{"compound": "Y17Bi6AlO36", "space_group": "P1", "method": "r2SCAN with spin-orbit coupling", "r2SCAN spin splitting at the valence band maximum [meV]": 8, "linear spin-splitting coefficient at the valence band maximum (r2SCAN) [eV Å]": 0.07, "Rashba-like share of the spin pattern at the top of the valence band (r2SCAN meta-GGA) [%]": 60, "r2SCAN share of the spin texture along one axis near the VBM [%]": 86, "overall single-axis fraction of the VBM spin texture (r2SCAN) [%]": 85}